DFT results

| compound | symmetry | system | functional | remark | result |
|---|---|---|---|---|---|
| HfB12 | Fm-3m | Ga substituting for B, 8.33% Ga | HSE06 | - | D(E) averaged from about 0.4 eV below to about 0.4 eV above E$_{F}$ 0.103 states/eV per atom |
| Y$_{3}$MoO$_{6}$ | R$\bar{3}$ | - | Hartree-Fock | doubtful | calculated widest band gap in the vicinity of the Fermi level 11.69 eV |
| TaWCr$_{2}$(110) surface | Fm$\bar{3}$m | 4.3 Å film | r²SCAN | - | specific surface energy 3.20 J/m^2 |
| KAgCl$_{3}$ | C2/c | neutral Ag$_{i}$, 30-atom cell, from the pure elements | TM | doubtful: it includes the strain energy of another functional's geometry | defect formation enthalpy ΔH$_{f}$ -0.10 eV |
| La$_{5}$Ru$_{2}$Zn | Fmmm | Ba$_{La}$ (3-fold site), 1 in 20 | r²SCAN | - | substitutional energy 0.66 eV |
| Fe$_{5}$Co$_{4}$Pd(101) surface | P4/m | 10.4 Å film | HSE06 | - | calculated electronic band gap 0.00 eV |
| ScPdNi$_{2}$ | P4/mmm | - | EV93 | doubtful: the average over energy may be far from the value at the Fermi level itself, and can even change the other way | degree of spin polarisation around E$_{F}$ -32.83 % |
| Zr$_{2}$VFe$_{3}$ | R$\bar{3}$m | W$_{Zr}$, 1 in 8 | PBEsol | - | D(E) averaged from about 0.4 eV below to about 0.4 eV above E$_{F}$ 1.100 states/eV per atom; degree of spin polarisation around E$_{F}$ -16.20 %; net spin magnetic moment per cell 7.024 Bohr magnetons; maximum local spin moment 0.947 Bohr magnetons |
| Zr$_{4}$Zn$_{2}$In$_{5}$ | P2/m | - | r²SCAN | - | D(E) averaged from about 0.4 eV below to about 0.4 eV above E$_{F}$ 0.403 states/eV per atom; G$_{Hill}$ 57.81 GPa; polycrystalline Young's modulus (Hill) 144.8 GPa; Poisson's ratio (Hill) 0.253; polycrystalline longitudinal elastic wave velocity v$_{l}$ 4.749 km s⁻¹; v$_{t}$ (polycrystal) 2.732 km s⁻¹ |
| Ca$_{2}$Mg$_{2}$CuP$_{3}$ | P6$_{3}$/mmc | neutral Mg$_{Cu}$, 48-atom cell, from the pure elements | r²SCAN | - | defect formation enthalpy ΔH$_{f}$ 0.99 eV |
| BeO2 | Pa-3 | - | r²SCAN | - | atomic volume 6.5 Å3/atom |
| Ca2MgPd3As4 | P-4m2 | Pt substituting for Pd (4-fold site), 1 in 12 | HSE06 | - | D(E) averaged from about 0.4 eV below to about 0.4 eV above E$_{F}$ 0.299 states/eV per atom |